DFT results

## amorphous In-Zn-O with In:Zn = 1:3, O atom (of a hydroxyl; neighbours Zn at 2.04 Å (which has 5 O), Zn at 2.10 Å (4 O), In at 2.32 Å (6 O); H at 0.970 Å; 0.97 Å from the defect) at interstitial H (charge +1; as a hydroxyl; nearest metals Zn at 2.4 Å, Zn at 2.4 Å, Zn at 2.4 Å, In at 2.5 Å and In at 2.7 Å), 1 eV broadening, energy scale calibrated to ZnO's measured peak
r2SCAN with a full core hole results
remark: not checked against measurements; a learned potential made the glass
peak cross-section of the O K-edge absorption (the only peak): 1.39 Mb

## low-density amorphous InGaZnO$_{4}$ (5.24 g/cm³), O atom (neighbours Ga at 1.89 Å (which has 4 O), Ga at 1.91 Å (5 O), Zn at 2.04 Å (4 O), In at 2.42 Å (5 O)), defect-free, quenched sample 2, 1 eV broadening, energy scale calibrated to ZnO's measured peak
r2SCAN with a full core hole results
remark: not checked against measurements; a learned potential made the glass
peak cross-section of the O K-edge absorption (1st of 2 peaks): 1.43 Mb
peak cross-section of the O K-edge absorption (2nd of 2 peaks): 0.54 Mb

## amorphous multicomponent oxide with In, Ga and Zn cations in a mole ratio of 1:1:4, O atom (neighbours Zn at 1.94 Å (which has 4 O), Zn at 1.97 Å (4 O), Zn at 2.13 Å (4 O), In at 2.13 Å (6 O)), defect-free, quenched sample 1, 1 eV broadening, energy scale calibrated to ZnO's measured peak
r2SCAN with a full core hole results
remark: not checked against measurements; a learned potential made the glass
peak cross-section of the O K-edge absorption (1st of 3 peaks): 1.00 Mb
peak cross-section of the O K-edge absorption (2nd of 3 peaks): 0.91 Mb
peak cross-section of the O K-edge absorption (3rd of 3 peaks): 0.45 Mb

## amorphous multicomponent oxide with In, Ga and Zn cations in a mole ratio of 2:2:1, O atom (of a hydroxyl; neighbours Ga at 1.82 Å (which has 4 O), In at 2.13 Å (6 O); H at 1.010 Å; 1.01 Å from the defect) at interstitial H (charge +1; as a hydroxyl; nearest metals Ga at 2.3 Å, Ga at 2.3 Å, Zn at 2.4 Å, Zn at 2.5 Å and In at 2.6 Å), 1 eV broadening, energy scale calibrated to ZnO's measured peak
r2SCAN with a full core hole results
remark: not checked against measurements; a learned potential made the glass; includes a lasting rearrangement of the glass
peak cross-section of the O K-edge absorption (1st of 3 peaks): 0.84 Mb
peak cross-section of the O K-edge absorption (2nd of 3 peaks): 1.43 Mb
peak cross-section of the O K-edge absorption (3rd of 3 peaks): 0.52 Mb